{"formula": "a free-standing (001) film of 6 cation layers cut from antipolar orthorhombic (Pbca) HfO2", "case": "indexed on a 10.0 × 5.2 × 5.0 Å cell, bare, doped with 2 Al for Hf and 1 O vacancy per 52 Å² cell, dopants in the middle layers", "xc": "one-shot HSE06 on r²SCAN+rVV10 orbitals and geometries", "remark": "not checked against measurements; the doped film is only metastable", "Al solution energy referenced to α-Al2O3 and m-HfO₂ [eV per Al]": 1.358}
{"formula": "unsupported 6-cation-layer (010) slab cleaved from ferroelectric o-ZrO₂ (Pca21)", "case": "polar axis c, 2×1 cell, bare, doped with 1 Al for Zr and 1 interstitial H per 54 Å² cell, dopants in the middle layers", "xc": "LDA on r²SCAN+rVV10 geometries", "remark": "not checked against measurements", "solution energy E_sol of Al from corundum and H₂O, with release of monoclinic ZrO₂ [eV per Al]": 0.204, "magnitude of the change in the vacuum-level step ΔE_vac due to doping [eV]": 0.11}